At the HSE06 level, Mg₃Ag₄Al in I4/mmm shows a V/N of 17.8 Å^3/atom.
At the CHGNet 0.3.0 (machine-learned potential) level, HgInGa4Se8 in P-42m (-1% biaxial strain in the (001) plane) shows a V/N of 27.1 Å^3/atom.
According to PET-MAD-S 1.6 (machine-learned potential), ordered Ba₀.₇₅Sr₀.₂₅TaIr in I4mm has a V/N of 28.1 Å^3/atom.
According to PBEsol, BaAgAlGa₂ in Imm2 has a V/N of 22.2 Å^3/atom.
At the PET-MAD-S 1.6 (machine-learned potential) level, ordered Ga₀.₅Al₀.₅P in P3m1 (-2% equibiaxial strain in (0001)) shows a V/N of 19.8 Å^3/atom.
According to MACE-MPA-0 (machine-learned potential), Zr₂TiCo₂Si₃ in Cmc2₁ has a V/N of 14.9 Å^3/atom.
At the LDA level, Ca3Mg2Cu2P4 in P-3m1 shows a V/N of 18.7 Å^3/atom.
According to PET-MAD-S 1.6 (machine-learned potential), Pd2CuSn4 in R-3m has a V/N of 20.9 Å^3/atom.
At the SevenNet-0 (machine-learned potential) level, Ir₃Co₄ in Immm (9 GPa) shows a V/N of 12.1 Å^3/atom.
According to vdW-DF-C09, 1T-hafnium disulphide (uniaxially strained by -2% along [0001]) has a V/N of 21.1 Å^3/atom.
According to PBEsol, Zn5S3Se2 in R3m has a V/N of 20.5 Å^3/atom.
At the PET-OMat-S (machine-learned potential) level, IrIn₄ in Im-3m shows a V/N of 25.1 Å^3/atom.